Simulation summary

When a C atom (in C2H3O2; bonded to 2 O and C) of reacted acetic acid (split into C2H3O2 (on Zr) and H (on O)) on bare monoclinic-phase ZrO₂ (1̄11) substrate (adsorbed at a surface density of 0.75 × 10¹⁴ per cm²) is calculated with r2SCAN+rVV10 (remark: other products may be lower), the shortest C-O bond distance is 1.26 angstrom, the largest bonded C–O distance is 1.27 angstrom, the interatomic distance between bonded C atoms is 1.50 angstrom and the vertical position with respect to the top non-H surface atom prior to adsorption is 1.5 angstrom.